Simulation summary

An I dopant on a P site in zincblende AlP was studied in r2SCAN, where its Bader charge of the I atom in charge state +2 equals -0.85 e, its Bader charge of the I atom in charge state +1 equals -0.84 e and its Bader charge of the I atom in charge state 0 equals -0.84 e.
Within rev-vdW-DF2, CH3C(CH2)CH3 adsorbed on Al-terminated Ni2Al3(10-11) is found to have a d_min(C–Al), adsorbate C to surface Al of 2.03 angstrom and a longest intra-adsorbate C-C bond length of 1.55 angstrom.
An O atom (bonded to 1 In and 2 Ga; 2.98 Å from the defect) at interstitial H (charge -1; as H on metal; nearest metals Ga at 1.6 Å, Ga at 1.8 Å, Zn at 2.8 Å, Ga at 3.1 Å and In at 3.2 Å) in amorphous In-Ga-Zn oxide (In:Ga:Zn = 1:4:1) was studied in r2SCAN (remark: not checked against measurements; a learned potential made the glass; usually not the lowest form at this charge; without the cell's charged background, about 0.2 eV higher per unit of positive charge; with the core hole its sign may differ), where its initial-state O 1s binding energy relative to the average for oxygen in the defect-free film equals -0.07 eV and its change in the atom's initial-state O 1s binding energy on introducing the defect equals -0.10 eV.
the gas-phase formation of CH₃Si(CH₃)₂PH₂ and HCl from SiCl(CH₃)₃ and PH₃ by protonolysis was studied in r²SCAN-D4//ωB97X-D3(BJ) (remark: the same calculation in ωB97M-V missed its lab check on activation energies), where its relative enthalpy ΔH of the singlet TS in step 2 of 2 at 298 K (separated reactants as zero) equals 136.1 kJ/mol.
the gas-phase dissociation V(NtBu)H3 → VH3 + NtBu was studied in B2GP-PLYP-D3(BJ)//ωB97X-D3(BJ) (remark: not checked against measurements; the double hybrid and the other functionals disagree), where its D_0 equals 5.21 eV.
Diffusion of the S_O-V_O complex in cubic Y₂O₃ (path: the lowest for long-range travel, charge +2) was studied in r2SCAN (remark: a rival form or path lies close; not checked against measurements), where its lowest eigenvalue of the saddle-point elastic dipole tensor relative to the orientation-averaged ground state (positive for lattice expansion) equals -8.9 eV, its intermediate principal component of the activation elastic dipole, saddle point minus orientation-averaged ground state (positive if it expands the crystal) equals 7.6 eV and its largest principal value of the saddle-point elastic dipole tensor relative to the orientationally averaged ground-state dipole tensor (positive for lattice expansion) equals 11.3 eV.
Within rev-vdW-DF2, the reaction Ni(acac)2(g) + 1/3 Si3H8(g) → NiSi(s) + 2 Hacac(g) + 1/3 H2(g) (Hacac: acetylacetone (enol), acac: acetylacetonate) (remark: this method missed its lab check, putting depositions too far uphill) is found to have a reaction energy (electronic) of -1.82 eV, a Gibbs reaction energy at 200 °C, all gases at 1 bar each of -2.46 eV, a Gibbs reaction energy at 300 °C, all gases at 1 bar each of -2.60 eV and a Gibbs reaction energy at 400 °C, all gases at 1 bar each of -2.74 eV.
A C atom (in CH3; bonded to 3 H, and to Ga of the surface) of the adsorbed product of the step AlMe3 → AlMe2* + Me* on clean (110) surface of GaAs (coverage 0.74 per nm²) was studied in r²SCAN ΔSCF on r²SCAN+rVV10 geometries (remark: its lab check passed, but had no case like this; the product may have lower forms), where its C 1s binding energy (referenced to the vacuum level of the adsorbate-free surface, calibrated to one measured line) equals 287.95 eV.
Within DD-PBE0 on HSE06 geometries, Mg on Si's site next to interstitial O in β-Si3N4 (space group P63/m) (charge -1, spin 1/2, about Cs symmetry, nucleus: N with 3 Si at 1.74 Å, 2.97 Å from the atom with the most spin) is found to have a ¹⁴N Fermi contact hyperfine constant of 0.62 MHz, a ¹⁴N dipolar HFCC A_dip (A∥ = A_iso + 2A_dip) of 0.94 MHz, a ¹⁴N nuclear quadrupole coupling constant of -2.44 MHz and an atomic spin population (Voronoi partitioning) of 0.014 electrons.
the surface reaction Ni(tmeda)Cl₂(a) + AlI₂(a) → Ni(tmeda)Cl(a) + AlClI₂(a) on a slab of Al-terminated NiAl(100) (tmeda: tetramethylethylenediamine) was studied in harmonic transition-state theory on r²SCAN+rVV10//rev-vdW-DF2 (remark: the same calculation in rev-vdW-DF2 missed its lab check on barriers; the barrier may be far too high, as the path may not begin at the reactant's lowest pose; only an estimate, as no saddle converged; further bonds break past the saddle), where its log10 of the backward rate constant in site⁻¹ s⁻¹ at 300 °C and unit coverages equals 1.0.
Within transition-state theory on RPBE with PBEsol's prefactor, one adsorbed bismuth atom at a step with a triangular microfacet (B type) on the (0001) surface of titanium (remark: the same calculation in r2SCAN+rVV10 missed its lab check on barriers; only a scale, as the barrier is under 3 kT) is found to have a Γ_edge per path for hops along the step foot at 400 °C of 1.2e+11 s⁻¹.
Within HISS + one-dimensional multiphonon theory with HSE06 coupling, a vacancy of Sb in zinc-blende GaSb (space group F-43m) (net spin 0 μB at charge +1 and 1 μB at charge 0) (remark: one charge is never the lowest (negative U); the carrier changes its orbital on the way; one vibration describes it poorly; from an extrapolated curve; other routes probably dominate; such values missed their lab check badly, and real capture can be far faster) is found to have a direct multiphonon electron capture cross-section at 300 K, charge state +1 of 8.3e-15 cm².
Within r²SCAN ΔSCF on r²SCAN+rVV10 geometries, a surface Si atom (bonded to 4 O, and to N of the adsorbate; 1.0 Å below the adsorbate-free surface's top heavy atom) beside intact adsorbed Sn(NMe2)4 on dried amorphous SiO₂ surface with strained, exposed Si and a free OH density of 1.4 nm⁻² (coverage 0.69 per nm²) (remark: its lab check passed, but had no case like this; one small patch, and a learned potential made the glass; the surface is metastable, as it has a lower form) is found to have a Si 2p3/2 binding energy (referenced to the vacuum level of the adsorbate-free surface, calibrated to one measured line) of 108.57 eV, a Si 2p3/2 core-level shift with respect to the substrate line of -0.24 eV, a Si 2p3/2 CLS in the initial-state approximation, relative to the substrate peak of 0.26 eV and a Si 2p3/2 core-level shift from the substrate line (final-state part only) of -0.50 eV.
A Ga atom (bonded to 5 O at 1.88 to 2.01 Å) in indium gallium oxide (amorphous, 1 In per 5 Ga) (defect-free, quenched sample 8) was studied in r2SCAN (remark: such values missed their lab check; a learned potential made the glass; the sign means little, as η is near 1), where its ⁷¹Ga quadrupolar coupling constant C_Q equals 12.9 MHz and its η_Q equals 0.94.
Within optB86b-vdW on r²SCAN geometries, a Mo dopant on a Ta site in Ta₂AlC (space group P6₃/mmc, #194) (remark: not checked against measurements) is found to have a heat of solution of molybdenum (references: bulk Mo and bulk Ta) of 0.77 eV.
Within HSE06 on r²SCAN geometries, an O atom (bonded to 3 Ga at 1.83 to 1.87 Å) in glassy Ga₂O₃ (defect-free, quenched sample 5) (remark: such values missed their lab check; a learned potential made the glass) is found to have a C_Q (e²qQ/h) of ¹⁷O of 6.57 MHz.
the reaction cyclo[CCCHCH2CHCCHCH]* → CCHCH2CHCCHCHC* on Pt(111) was studied in optB88-vdW//rev-vdW-DF2 (remark: not checked against measurements), where its energy change of the surface reaction, each species adsorbed on its own equals -0.71 eV.
The reaction O-SnCl3* + H2O → O-SnCl2(OH)* + HCl (co-reactant's ligand exchange; following O-H* + SnCl4 → O-SnCl3* + HCl; the grafted Sn is bonded to one O and one OH of the surface) on hydroxylated bixbyite In₂O₃(111) with 3.4 bridging OH/nm² (1.78 nm² cell) was studied in r²SCAN+rVV10 (remark: this method missed its lab check on barriers; no saddle was found; the barrier may be largely the molecule's release from another site), where its activation energy from the adsorbed state equals 1.65 eV.
Interstitial H next to interstitial H in cubic Sc2O3 (space group Ia-3) (charge 0, C1 symmetry, local vibrational mode: the highest of 4, mainly a stretch of H-H) was studied in r2SCAN (remark: the structure may be metastable in r2SCAN), where its harmonic isotopic wavenumber shift for H → D substitution at both H sites of the defect equals -1256.8 cm-1 and its harmonic H/D frequency ratio with both H atoms of the defect replaced by D equals 1.414.
Within r²SCAN on r²SCAN+rVV10 geometries, a surface Si atom (bonded to 3 Si, and to Zr of the adsorbate; 1.1 Å below the adsorbate-free surface's top heavy atom) beside reacted ZrCl4 (split into Cl3Zr (on Si) and Cl (on Si)) on bare Si(111), with adatoms and rest atoms (2×2) (coverage 0.65 per nm²) (remark: the real surface's full reconstruction is left out; other products may be lower) is found to have a Bader atomic charge q(Si) in the electronic ground state of -0.20 e and a Bader charge of Si with the core hole (hole charge included) of -1.25 e.
An F atom (in F5W; bonded to W; F-W 1.90 Å) of the adsorbed product of the step WF6 → WF5* + F* on bare Al(111) (coverage 0.91 per nm²) was studied in r²SCAN on r²SCAN+rVV10 geometries (remark: the product may have lower forms), where its Bader atomic charge q(F) in the electronic ground state equals -0.61 e, its Bader charge of F with the core hole (hole charge included) equals 0.02 e and its Bader electrons gained by the adsorbate upon core-hole creation (overestimates the charge transfer) equals 0.84.
Within ωB97X-D3(BJ), the transition state of the gas-phase reaction Mo(cyclo[CH2CHCHCHCHCHCH])(CO)2 + Si(OH)(OSiH3)3 → MoH(OSi(OSiH3)3)(cyclo[CH2CHCHCHCHCHCH])(CO)2 (singlet path; second reactant: a molecular model of a lone silanol; surface modeled: silica) is found to have an abs(ν_imag) of 1168 cm-1, a bond length d_C–H of the additional bond between the two reacting species of 1.73 angstrom, a C–H Mayer BO (additional inter-reactant bond) of 0.16 and a total Hirshfeld charge of the reactant 1 fragment of 0.26 e.
The etch step (*Ge)2(*GeH)Ge(OH) + H2O(g) → (*Ge)2Ge(OH)2 + *GeH2 (H2O breaking the Ge-Ge dimer bond) on (100)-oriented germanium (2×1 surface, 1 OH + 1 H on each dimer, all OH on one side of the dimer row) (at the Ge that starts bonded to O at 1.80, Ge at 2.44, Ge at 2.45 and Ge at 2.51 Å, whose 2.51 Å bond breaks, 1.28 nm² cell) was studied in transition-state theory on r²SCAN+rVV10 (remark: this method missed its lab check on barriers), where its log10 of the elementary-step rate per free surface site in s⁻¹ from the gas at p = 1 Torr and T = 250 °C equals -3.6, its log10 of the elementary-step rate per free surface site in s⁻¹ from the gas at p = 1 Torr and T = 600 °C equals -1.4, its decadic logarithm of the barrier-crossing rate constant in s⁻¹ from the adsorbed state at 25 °C equals -8.6, its decadic logarithm of the barrier-crossing rate constant in s⁻¹ from the adsorbed state at 250 °C equals 0.0 and its decadic logarithm of the barrier-crossing rate constant in s⁻¹ from the adsorbed state at 600 °C equals 4.5.
Within optB86b-vdW on r²SCAN geometries, Cr diffusion via vacancies in Ti₂AlN (space group P6₃/mmc, #194) (on Al's site, paired with a vacancy of Al) (remark: not checked against measurements) is found to have a solute–vacancy binding enthalpy at 0 K (positive when the pair is bound) of -0.03 eV.
Te on P's site next to a vacancy of Ga in zinc-blende GaP (space group F-43m) (charge +1, spin 3/2, about C3v symmetry, nucleus: Ga with 4 P at 2.35 to 2.36 Å, 2.35 Å from the atom with the most spin, mean of 6 alike) was studied in HSE06 (remark: the ground state is unsure), where its atomic spin population (Voronoi partitioning) equals 0.007 electrons, its net s-electron spin within the atom's projector augmented-wave sphere equals -0.004 electrons, its atomic p spin population ρ_p (PAW sphere) equals -0.002 electrons and its N_d↑ − N_d↓ in the atom's PAW sphere equals 0.011 electrons.
Within r²SCAN+rVV10, the reaction Si-O + HBr → Si-Br + H-O of one molecule with one Si-O bond in OH-containing amorphous SiO₂ (OH/Si molar ratio 1/6, cell composition Si₃₆O₇₅H₆) (mean over 3 typical bonds) (remark: barely checked against measurements; the glass is a bond-switching model; probably about 0.2 eV too low, to judge by coupled cluster on molecules; at some sites the attacked bond doesn't fully break; at some sites a higher saddle may lie on the way) is found to have a ΔE‡ (relative to the separated gas molecule and glass) of 1.78 eV and a reaction barrier measured from the molecule's most stable state beside the bond of 1.74 eV.
Within r²SCAN on r²SCAN+rVV10 geometries, 2H-MoS2 (P63/mmc) with Sb on 2.08% of the S sites (7.7×10²⁰ cm⁻³) (bulk layered crystal, periodic array of neutral dopants, at the undoped r2SCAN+rVV10 lattice, no spin-orbit coupling) (remark: not checked against measurements) is found to have a change in VBM energy due to doping, with the host atom cores as reference of 0.076 eV, a Bloch spectral weight of the VB edge of 96 %, an antimony character of the valence band edge of 2.6 %, an energy shift of the bottom of the conduction band on doping, with the cores of the host atoms lined up of 0.004 eV, a spectral weight retained by the conduction band edge of 96 % and a Sb share of the CB edge of 0.6 %.
The Si–Y complex (Si_Al–Y_Al) in α-Al₂O₃ (space group R-3c, #167) (charge 0, spin 1/2, about C3 symmetry, nucleus: Al with 6 O at 1.79 to 2.00 Å, 3.76 Å from the atom with the most spin, mean of 3 alike) was studied in HSE06 (remark: this charge is never the stable one; the isotropic part lacks core polarization), where its isotropic hyperfine parameter a for ²⁷Al equals 10.2 MHz and its b(²⁷Al) = (A_∥ − A_iso)/2 equals 0.92 MHz.
Within r²SCAN on HSE06 geometries, the Ti–vacancy complex (Ti_Zr–V_O) in monoclinic ZrO₂ (charge 0, spin 1, on the O site with 3 Zr at a mean 2.09 Å, about C1 symmetry, nucleus: Ti with 6 O at 2.04 to 2.28 Å, part of the defect and with the most spin) is found to have an atomic spin population (Voronoi partitioning) of 1.233 electrons.
the reaction Mo((CH3)3CN)2(N(CH3)2)2* → Mo((CH3)3CN)2(N(CH3)2)* + N(CH3)2* on Si-terminated tetragonal MoSi2(112) precovered with 1.8 (CH3)3CN per nm² (1.65 nm² cell) was studied in RPBE//rev-vdW-DF2 (remark: the barrier may be far too high, as the path may not begin at the reactant's lowest pose; the surface itself rearranges; the layer rearranges into a higher form than its reference, and a lower one may exist), where its transition-state energy relative to the gas-phase reactant equals 3.67 eV.
An In atom (bonded to 6 O; 3.50 Å from the defect) at an O vacancy holding two H (charge +2; as one H on metal and a hydroxyl; the missing O was bonded to 1 In and 2 Zn; nearest metals Zn at 1.7 Å, In at 2.1 Å, Zn at 2.5 Å, In at 3.4 Å and In at 3.5 Å) in indium zinc oxide (amorphous, 2 In per 1 Zn) was studied in r2SCAN (remark: such values missed their lab check, which had only other elements; a learned potential made the glass), where its nuclear quadrupole interaction constant C_Q(¹¹⁵In) equals -136 MHz and its η_Q equals 0.44.
Within r2SCAN, CuZn (space group Pm-3m, #221) (in shear on (110) along [1-11], other stresses relaxed) is found to have a change in volume when sheared to 7% strain of 0.0 %.